Computed values

crystal & symmetry & theory & volume [Å³ per atom] \\
\hline
In₅PAs₄ & I4̄ & SevenNet-0 (machine-learned potential) & 28.8 \\